Calculated properties

With DFT-r2SCAN, we obtain for the (013) surface of orthorhombic palladium monosilicide an E_surf of 1.3 J/m^2.
With r2SCAN+rVV10, we obtain for the (10-14) surface of ordered GeTe0.5Se0.5 (R-3m, no. 166) an E_surf of 0.3 J/m^2.
With r2SCAN+D4, we obtain for the (20-1) surface of Bi3SbTe6 (Cm, no. 8) an E_surf of 0.4 J/m^2.
Calculations on the (11-20) surface of Ba3MgTaNbO9 (P3m1, no. 156) with DFT-r2SCAN yield an E_surf of 1.2 J/m^2.
Calculations on the (131) surface of Cr5Si (Cmmm) with DFT-r2SCAN yield an E_surf of 2.2 J/m^2.
With r2SCAN+rVV10, we obtain for the (011) surface of Au3(BN4O12)(NO2)4(NO3)12 (P-1, no. 2) (remark: perhaps lowered by a distortion) an E_surf of 0.2 J/m^2.
Calculations on the (116) surface of In2AlP3 (I-4m2) with DFT-r2SCAN yield an E_surf of 0.8 J/m^2.
With DFT-r2SCAN, we obtain for the (112) surface of NbBe4 (I4/mmm, no. 139) an E_surf of 2.9 J/m^2.
With DFT-r2SCAN, we obtain for the (10-11) surface of La2Zn12Al5 (R-3m, no. 166) an E_surf of 0.9 J/m^2.
Calculations on the (102) surface of ordered ZnSn0.5Ge0.5As2 (I-4, no. 82) with r2SCAN+rVV10 yield an E_surf of 0.8 J/m^2.
With r2SCAN+rVV10, we obtain for the (001) surface of Pb2ZnO2Cl2 (C2/m, no. 12) an E_surf of 0.2 J/m^2.
Calculations on the (0001) surface of BaCu4As2 (R-3m) with DFT-r2SCAN (remark: perhaps lowered by a distortion) yield an E_surf of 0.9 J/m^2.
With r2SCAN+rVV10, we obtain for the (10-11) surface of Zr5Sb3S (P6_3/mcm, no. 193) an E_surf of 1.4 J/m^2.
Calculations on the (10-13) surface of ScAuGe (P6_3mc, no. 186) with r2SCAN+rVV10 yield an E_surf of 1.5 J/m^2.
With r2SCAN+rVV10, we obtain for the (101) surface of ZrMoAl6 (P4/mmm, no. 123) an E_surf of 1.8 J/m^2.
With DFT-r2SCAN, we obtain for the (001) surface of orthorhombic holmium orthoaluminate an E_surf of 1.9 J/m^2.
With DFT-r2SCAN, we obtain for the (112) surface of Co6Zn2CN (P4/mmm, no. 123) an E_surf of 2.0 J/m^2.
With DFT-PBEsol, we obtain for the (210) surface of Ir2Si (Pnma, no. 62) an E_surf of 2.3 J/m^2.
Calculations on the (21-31) surface of Zr3Ti2Ga3 (P6_3/mcm, no. 193) with DFT-r2SCAN yield an E_surf of 2.0 J/m^2.
Calculations on the (001) surface of Sr3Cu2Ga3 (C2/m, no. 12) with DFT-r2SCAN yield an E_surf of 0.7 J/m^2.
Calculations on the (331) surface of PtSi2 (Fm-3m, no. 225) with DFT-r2SCAN yield an E_surf of 0.9 J/m^2.
Calculations on the (101) surface of NaPt2Zn4 (P4_2/mnm, no. 136) with DFT-r2SCAN yield an E_surf of 0.9 J/m^2.
Calculations on the (001) surface of YOs2SiC (Cmcm, no. 63) with r2SCAN+rVV10 yield an E_surf of 2.5 J/m^2.
With DFT-r2SCAN, we obtain for the (011) surface of IrGe (Pnma) an E_surf of 1.4 J/m^2.
Calculations on the (100) surface of ScHf3N (Pm-3m, no. 221) with DFT-r2SCAN yield an E_surf of 1.7 J/m^2.
With DFT-r2SCAN, we obtain for the (100) surface of CdV2O4 (Fd-3m) an E_surf of 1.2 J/m^2.
With DFT-r2SCAN, we obtain for the (311) surface of Ca6ThO8 (Fm-3m, no. 225) an E_surf of 1.0 J/m^2.
With DFT-r2SCAN, we obtain for the (21-31) surface of CaAgGe (P-62m, no. 189) an E_surf of 0.9 J/m^2.
Calculations on the (110) surface of V20GaSi4C7 (Cmm2, no. 35) with DFT-r2SCAN yield an E_surf of 2.6 J/m^2.
Calculations on the (112) surface of scheelite sodium rhenate(VII) with DFT-r2SCAN yield an E_surf of 0.2 J/m^2.
With DFT-r2SCAN, we obtain for the (01-12) surface of InGaTe (P3m1, no. 156) an E_surf of 0.3 J/m^2.
With DFT-r2SCAN, we obtain for the (110) surface of Rh5Al2As (Pbam) an E_surf of 2.0 J/m^2.